* P63/mmc Zr(0001) on P63mc CdSe(0001)A: r²SCAN+rVV10 minimum distance across the interface d_min 2.66 Å, interface dipole 0.41 eV
* I41/amd YSi2(001) on F-43m GaN(100): r²SCAN+rVV10 minimum distance across the interface d_min 1.80 Å, interface dipole 1.80 eV
* Nb3B4 (101) [Immm] on a MgTiO3 (10-14) [R-3] substrate: r²SCAN+rVV10 minimum distance across the interface d_min 2.06 Å, interface dipole 0.24 eV
* Nb3Te4 (10-10) [P63/m] on an AgInS2 (101) [I-42d] substrate: r²SCAN+rVV10 minimum distance across the interface d_min 2.43 Å, interface dipole -1.91 eV
* Ta2Se3 (10-1) [P21/m] on an AlGaN2 (010) [Pmc21] [wurtzite (10-10)] substrate: r²SCAN+rVV10 minimum distance across the interface d_min 2.83 Å, interface dipole -0.16 eV
* CuAl2 (101) [I4/mcm] on a CuSbS2 (001) [Pnma] substrate: r²SCAN+rVV10 minimum distance across the interface d_min 2.28 Å, interface dipole 0.10 eV
* RuO2 (101) [P42/mnm] on an InGaN2 (110) [Pmc21] [wurtzite (10-10)] substrate: r²SCAN+rVV10 minimum distance across the interface d_min 1.92 Å, interface dipole 0.29 eV
* Re (0001) [P63/mmc] on a Ba2OTe (001) [P4/nmm] substrate: r²SCAN+rVV10 minimum distance across the interface d_min 2.91 Å, interface dipole 2.91 eV
* Zr3AlN (021) [Cmcm] on a MgS (100) [Fm-3m] substrate: r²SCAN+rVV10 minimum distance across the interface d_min 2.66 Å, interface dipole 1.44 eV
* MoGe2 (001) [Pnma] on a BaCO3 (001) [Pnma] substrate: r²SCAN+rVV10 minimum distance across the interface d_min 2.17 Å, interface dipole 3.44 eV
* P4/mmm CoPt(001) on P-1 HfZrO4(001) [baddeleyite (001)]: r²SCAN+rVV10 minimum distance across the interface d_min 2.01 Å, interface dipole 0.46 eV
* Pbcn W2C(010) on P21 Te2O5(001): r²SCAN+rVV10 minimum distance across the interface d_min 1.96 Å, interface dipole -1.57 eV
* VH2 (111) [Fm-3m] on a Mg3Nb6O11 (0001) [P-3m1] substrate: r²SCAN+rVV10 minimum distance across the interface d_min 2.01 Å, interface dipole 1.17 eV
* SrAg5 (11-21) [P6/mmm] on a Si2N2O (110) [Cmc21] substrate: r²SCAN+rVV10 minimum distance across the interface d_min 2.20 Å, interface dipole -1.33 eV
* WN (10-12) [P-6m2] on a BaZnF4 (010) [Cmc21] substrate: r²SCAN+rVV10 minimum distance across the interface d_min 2.13 Å, interface dipole 1.57 eV
* C2/m Pt3Si(10-1) on I-42d CuGaSe2(110): r²SCAN+rVV10 minimum distance across the interface d_min 2.30 Å, interface dipole 0.34 eV
* TiGe2 (010) [Fddd] on a GeS (100) [Pnma] substrate: r²SCAN+rVV10 minimum distance across the interface d_min 2.47 Å, interface dipole 0.81 eV
* Im-3m Fe(110) on R-3c InBO3(10-11): r²SCAN+rVV10 minimum distance across the interface d_min 1.96 Å, interface dipole 0.63 eV
* SrMg2As2 (0001) [P-3m1] on a Si (111) [Fd-3m] substrate: r²SCAN+rVV10 minimum distance across the interface d_min 2.45 Å
* P6/mmm VB2(10-11) on Fddd RuAl2(001): r²SCAN+rVV10 minimum distance across the interface d_min 2.10 Å, interface dipole 0.39 eV
* NbAu2 (11-20) [P6/mmm] on an In4Se3 (010) [Pnnm] substrate: r²SCAN+rVV10 minimum distance across the interface d_min 2.60 Å, interface dipole 1.01 eV
* TiAl3 (101) [I4/mmm] on a ZnSnSb2 (110) [I-42d] substrate: r²SCAN+rVV10 minimum distance across the interface d_min 2.59 Å, interface dipole -0.04 eV
* P63/mmc CrSb(0001) on P42/nmc HfO2(101): r²SCAN+rVV10 minimum distance across the interface d_min 2.00 Å, interface dipole 0.51 eV
* C2/m TaTe2(20-1) on Cmcm ZrSi2(010): r²SCAN+rVV10 minimum distance across the interface d_min 2.83 Å, work function of TaTe2 minus that of ZrSi2 1.52 eV